Calculated properties

According to ωB97M-V//ωB97X-D3(BJ), gaseous WCl5(OSiMe3) (name: pentachloro(trimethylsiloxo)tungsten) has a Cl 3p contribution to the orbital from which the electron is removed in vertical ionisation of 99 % and an RMS radius of the orbital vacated by vertical ionization of 2.1 Å.